Calculated properties

Formula; Symmetry; Case; Theory; Remark; ΔHf [eV atom⁻¹]; measured
YIrSi3; I4mm; -; r2SCAN+SOC; doubtful: it includes the strain energy of another functional's geometry; -0.83; -
monoclinic Cs₂Pb₂Se₄Sr; C2/m, no. 12; -; DFT-HSE06; -; -1.19; -
monoclinic Ge₂S₅SeSn₂; P2₁, no. 4; -; DFT (LDA); doubtful: it includes the strain energy of another functional's geometry; -0.51; -
tetragonal HfNiTiZr; I4/mmm, no. 139; -; LAK; doubtful: it includes the strain energy of another functional's geometry; -0.08; -
rhombohedral Co₃Rh₂Ru₂; R3m, no. 160; -; PET-OMat-S (machine-learned potential); -; 0.11; -
Rb2SrZn2Se3S; Cm; -; revTPSS; doubtful: it includes the strain energy of another functional's geometry; -1.22; -
orthorhombic MgS₂Se₂Zn₃; Cmm2, no. 35; -; rev-vdW-DF2; doubtful: it includes the strain energy of another functional's geometry; -0.92; -
SrAg2SbAs; P4/nmm; -; MS1; doubtful: it includes the strain energy of another functional's geometry; -0.51; -
orthorhombic Cu₂MgS₂SiTe₂; Pmn2₁, no. 31; -; DFT-PBEsol; -; -0.45; -
Sn8Se7S; P1; -; r2SCAN+rVV10; -; -0.48; -
orthorhombic Au₃Mg₈Sn₂; Cmmm, no. 65; -; mBEEF; doubtful: it includes the strain energy of another functional's geometry; -0.41; -
orthorhombic CuLaZr; Cmcm, no. 63; -; SOGGA; doubtful: it includes the strain energy of another functional's geometry; 0.00; -
monoclinic HfS₆Se₂Zr₃; Cm, no. 8; -; DFT (LDA); doubtful: it includes the strain energy of another functional's geometry; -1.60; -
monoclinic Ag₂CdS₃SeSn; Cm, no. 8; -; DFT-HSE06; -; -0.45; -
MnP-type iridium monosilicide; -; -; DFT (LDA); doubtful: it includes the strain energy of another functional's geometry; -0.73; formation enthalpy -128 kJ/mol (298 K)
cubic AlCrFeW; F4̄3m, no. 216; -; DFT-r2SCAN; -; 0.05; -
orthorhombic Ni₈Si₂Zn; Immm, no. 71; -; DFT-PBEsol; -; -0.38; -
monoclinic Au₂In₂Sn; P2₁/m, no. 11; -; DFT-HSE06; doubtful: it includes the strain energy of another functional's geometry; -0.19; -
tetragonal AgPt₅; P4/mmm, no. 123; -; DFT-HSE06; doubtful: it includes the strain energy of another functional's geometry; 0.01; -
tetragonal BaScSn; P4/nmm, no. 129; -; MACE-MPA-0 (machine-learned potential); -; -0.59; -
monoclinic Hf₂S₅SeTi; Cm, no. 8; -; PET-OMat-S+D3(BJ) (machine-learned potential); -; -1.54; -
trigonal BaFeNa₂O₈V₂; P3̄m1, no. 164; -; DFT-r2SCAN; -; -2.55; -
tetragonal Si₄Ta₃TiV₄; I4mm, no. 107; -; DFT-r2SCAN; -; -0.66; -
Ni5SiSeS; Cmcm; -; r2SCAN+D3(BJ); -; -0.47; -
Hf2MnIn; P4/mmm; -; DFT (LDA); doubtful: it includes the strain energy of another functional's geometry; -0.21; -
monoclinic Hf₂Se₈TiZr; P2/m, no. 10; free-standing 2D crystal, 1 layer; r2SCAN+D3(BJ); -; -1.40; -
rhombohedral CdGa₄SSb₄; R3m, no. 160; -; DFT-r2SCAN; -; -0.34; -
cubic H₆Rb₃Rh; Fm3̄m, no. 225; -; MS0; -; -0.42; -
monoclinic CrNbS₅; P2₁/m, no. 11; free-standing 2D crystal, 1 layer; SevenNet-l3i5 (machine-learned potential); doubtful: it includes the strain energy of another functional's geometry; -0.70; -
tetragonal ordered TaW₀.₅Mo₀.₅; P4/mmm, no. 123; -; DFT (LDA); doubtful: it includes the strain energy of another functional's geometry; -0.13; -
tetragonal CaSc₄Zn₅; P4/mmm, no. 123; -; DFT-r2SCAN; -; -0.38; -
Ti3Se; Pm-3n; -; optB88-vdW; -; -0.36; -